Calculated properties

Crystal; Symmetry; Case; Method; Result
Ti4PtAl7; Pmmm; -; PET-OMat-S (machine-learned potential); lowest optical phonon at the zone centre (negative if imaginary) 71.31 cm⁻¹
PbSi₆C; P1, triclinic; -; PET-OMat-S (machine-learned potential); lowest optical phonon at the zone centre (negative if imaginary) 51.48 cm⁻¹
Mg2SiGeO6; R3; -; DFT (LDA); "lowest optical phonon at the zone centre (negative if imaginary) 251.8 cm⁻¹; mean electronic relative permittivity 3.353; long-wavelength refractive index (mean over directions) 1.831; birefringence (extraordinary less ordinary index) -0.075"
AlB2-type VB2; P6/mmm; +1.6% uniaxial strain along [1-100]; DFT-PBE; lowest optical phonon at the zone centre (negative if imaginary) 450.4 cm⁻¹
bismuth telluride; R3̄m, rhombohedral; +1.2% equibiaxial strain in (0001); GFN1-xTB (tight binding); lowest optical phonon at the zone centre (negative if imaginary) 46.56 cm⁻¹
Zr₂N₂ClBr; Pmm2, orthorhombic; -0.8% equibiaxial strain in (001); PBE+D3(BJ); "lowest optical phonon at the zone centre (negative if imaginary) 54.14 cm⁻¹; mean electronic relative permittivity 5.595"
Cs₅Sr₂Bi₃; I4/mmm, tetragonal; -; DFT-PBEsol; lowest optical phonon at the zone centre (negative if imaginary) 20.45 cm⁻¹
MgCd2S2Se; P3m1; -0.8% biaxial strain in the (11-20) plane; DFT-PBEsol; lowest optical phonon at the zone centre (negative if imaginary) 33.10 cm⁻¹
WMoTe₄; -; 2D sheet, biaxial strain ε∥ = +0.8%; DFT (LDA); lowest optical phonon at the zone centre (negative if imaginary) 73.53 cm⁻¹
Al₂NP; P3m1, trigonal; +0.5% equibiaxial strain in (0001); DFT (LDA); lowest optical phonon at the zone centre (negative if imaginary) 148.6 cm⁻¹
Ti₂TaRu₃; P4/mmm, tetragonal; -; PET-OMAD-S (machine-learned potential); lowest optical phonon at the zone centre (negative if imaginary) 93.63 cm⁻¹
Ag₃FBr₂; P3̄m1, trigonal; -; SevenNet-0 (machine-learned potential); lowest optical phonon at the zone centre (negative if imaginary) 17.46 cm⁻¹